Calculated properties

- ordered SnS₀.₅Se₀.₅ (Pmc2₁, No. 26), nanosheet, 1 layer: HSE06@PBE electron affinity 3.02 eV
- HfSi₅N₈ (I4̄, No. 82), V_N⁰ defect (next to 2 Si), 28-atom cell, from the pure elements: MACE-MPA-0 (machine-learned potential) formation energy 2.55 eV
- Fe2CoNi (I-4m2): MEAM (force field) shear modulus (Hill average) 67.25 GPa, Young's modulus (Hill average) 181.1 GPa, elastic constant C11 246.2 GPa, elastic constant C12 181.2 GPa, elastic constant C13 167.8 GPa, elastic constant C33 247.7 GPa
- NaAgP₄Bi₂Se₁₂ (P1, No. 1): PBE (remark: doubtful: the cell and its end members may not have kept one structure) energy of mixing from NaP2BiSe6 and AgP2BiSe6 in the P21 structure 1.384 meV/atom
- RuHfSr₂O₆ (100) (I4/m, No. 87), 11.2 Å film: PW91 computed band gap 0.00 eV
- Zr4Nb2C3N3 (Pm): PBEsol density 7.425 g/cm³, mean distance to the nearest neighbour 2.250 Å, lattice constant a 5.581 Å, lattice constant b 3.215 Å, lattice constant c 7.837 Å, β of the conventional cell 90.02 °
- AgLaO₂ (P6₃/mmc, No. 194): HSEsol computed smallest direct gap 4.252 eV
- B1 columbium carbide (001), 4.4 Å film: PBE work function 3.36 eV [measured: NbC (Fm-3m): work function = 3.8 eV]